Calculated properties

Rh3Te4 (C2/m), (001) surface, ending in Te over Rh and, on the other side, ending in Rh over Te by DFT-r2SCAN → mean surface energy γ 0.75 J m-2, directionally averaged mean tensile surface stress f 1.2 N/m
ordered Hf0.5Zr1.5Ga(111) slab (Fmm2, orthorhombic), Hf-terminated, with Ga beneath and, on the other side, Zr-terminated, with Ga, Zr and Zr beneath by DFT-r2SCAN → mean surface energy γ 1.85 J m-2, directionally averaged mean tensile surface stress f 1.9 N/m
Sc3MoO7(110) slab (C222_1, orthorhombic), O-terminated, with 2 O and 2 Sc beneath and, on the other side, O-terminated, with 2 O beneath by r2SCAN+U → mean surface energy γ 0.88 J m-2, occupied surface-state energy referenced to the valence band top 0.30 eV, directionally averaged mean tensile surface stress f 2.1 N/m
CaSc3(BO3)4 (R32), (10-11) surface, ending in half a plane of O over O and Sc and, on the other side, ending in half a plane of O over O and O by DFT-r2SCAN → mean surface energy γ 0.64 J m-2, directionally averaged mean tensile surface stress f 1.6 N/m
SrGa2S4(001) slab (Fddd, orthorhombic), terminated by half a plane of Sr, with S beneath by DFT-r2SCAN → mean surface energy γ 0.53 J m-2, directionally averaged mean tensile surface stress f -0.4 N/m
SrInF5 (C2/c), (110) surface, ending in F over F and F and, on the other side, ending in F over F and Sr by DFT-r2SCAN → mean surface energy γ 0.72 J m-2, occupied surface-state energy referenced to the valence band top 1.16 eV, directionally averaged mean tensile surface stress f 0.2 N/m
double perovskite Ba2YSbO6(100) slab (Fm-3m, cubic), O-terminated, with 2 Ba beneath and, on the other side, YSbO4-terminated, with O beneath by DFT-r2SCAN → mean surface energy γ 1.16 J m-2, occupied surface-state energy referenced to the valence band top 0.42 eV, empty surface state depth below E_C 1.80 eV, directionally averaged mean tensile surface stress f 1.9 N/m
Cr2N(0001) slab (P-31m, trigonal), N-terminated, with 2 Cr beneath and, on the other side, terminated by 2 Cr, with Cr beneath by DFT-r2SCAN → mean surface energy γ 2.21 J m-2, directionally averaged mean tensile surface stress f -1.1 N/m
Rh6Sn4B (P63/mmc), (10-11) surface, ending in B over Rh and, on the other side, ending in Rh over Sn by DFT-r2SCAN → mean surface energy γ 1.47 J m-2, directionally averaged mean tensile surface stress f 1.2 N/m
NaTb(SO4)2·H2O(10-10) slab (P3_121, trigonal), terminated by half a plane of H, with half a plane of H, O (out of OH) and O beneath and, on the other side, O-terminated, with 3 O, H (out of OH), half a plane of H, S, NaTbO, S, half a plane of H and OH beneath by DFT-r2SCAN → mean surface energy γ 0.35 J m-2, occupied surface-state energy referenced to the valence band top 0.53 eV, empty surface state depth below E_C 0.39 eV, directionally averaged mean tensile surface stress f 0.4 N/m
LaZn2GaAl (Imm2), (011) surface, ending in Zn over Zn and Ga and, on the other side, ending in La over Al by DFT-r2SCAN → mean surface energy γ 1.33 J m-2, directionally averaged mean tensile surface stress f 0.6 N/m
Hf2Co3Si4(001) slab (Pbcn, orthorhombic), Si-terminated, with Co beneath and, on the other side, Hf-terminated, with Si beneath by DFT-r2SCAN → mean surface energy γ 2.31 J m-2, directionally averaged mean tensile surface stress f 2.2 N/m
Ti4TaC4(110) slab (I4/m, tetragonal), Ta-terminated, with TiC beneath and, on the other side, TiC-terminated, with C beneath by DFT-r2SCAN → mean surface energy γ 3.02 J m-2, directionally averaged mean tensile surface stress f 1.3 N/m
LiEu4(CN2)3I3 (P63/mmc), (10-10) surface, ending in Eu over EuN4 and, on the other side, ending in I over 2 Eu by DFT-r2SCAN → mean surface energy γ 0.59 J m-2, directionally averaged mean tensile surface stress f -0.2 N/m
LaPt2In7(101) slab (I4/mmm, tetragonal), In-terminated, with Pt beneath and, on the other side, In-terminated, with In and In beneath by DFT-r2SCAN → mean surface energy γ 0.86 J m-2, directionally averaged mean tensile surface stress f 0.8 N/m
γ-GaSe (R3m), (0001) surface, ending in Se over Ga by r2SCAN+rVV10 → mean surface energy γ 0.13 J m-2, cleavage energy per unit area 15.7 meV/Å², directionally averaged mean tensile surface stress f 0.1 N/m